Computed values

- SnF4 (001), reaction Sn(NH3)* + NH3(g) → Sn(NH3)2* at a top Sn atom (originally bonded to 6 F), 1.65 nm² supercell: r2SCAN+rVV10 (remark: not checked against measurements) energy change on ligand uptake -1.03 eV
- HfF4(100) carrying one additional HfF4 formula unit, reaction Hf(C2H5)3* + F* + C2H6(g) → Hf(C2H5)4* + HF(g) at the added Hf atom (originally bonded to 6 F), 1.52 nm² supercell: HSE06-D3(BJ)//r2SCAN+rVV10 (remark: not checked against measurements) energy change on ligand uptake 3.02 eV
- fluorinated monoclinic HfO2(-111), with 18.3 F per nm², reaction Hf* + F* + Si(CH3)3(OCH3)(g) → Hf(OCH3)* + SiF(CH3)3(g) at a top Hf atom (originally bonded to 6 F; already out on the surface, 6.3 Å from its lattice site), in a rebuilt form of the surface, 1.31 nm² cell: ωB97M-V//r2SCAN+rVV10 (remark: not checked against measurements; includes a rearrangement of the surface; the surface has many rebuilt forms, and lower ones may exist; the surface is metastable, as it has a lower form) energy change on ligand uptake -0.46 eV
- (100) ScF3 at the fivefold site, reaction Sc* + N2H4(g) → Sc(N2H4)* at a top Sc atom (originally bonded to 5 F), 1.62 nm² supercell: r2SCAN+rVV10 (remark: not checked against measurements; includes a rearrangement of the surface) energy change on ligand uptake -2.07 eV